Calculated properties

Calculations on the reaction C=C + HCl → C(Cl)-CH of one molecule with one C=C bond in hydrogen-containing amorphous carbon (36 at.% H, cell formula C96H54) (at one 1.34 Å bond picked for a low transition state, with the attacked C bonded to 3 C, and the double bond's other C to 1 H and 2 C at angles of 119° and 126° to the bond, before the molecule comes) with r2SCAN+rVV10 (remark: the glass is a bond-switching model) yield a Bader charge of the attacked C of 0.14 e and a Bader charge of the double bond's other C of -0.26 e.